Simulation summary

Crystal; Symmetry; Theory; Energy of mixing from NaSbTe2 and NaSbSe2 in the R-3m structure [meV/atom]
NaSbTeSe; P2/m; LDA; 27.95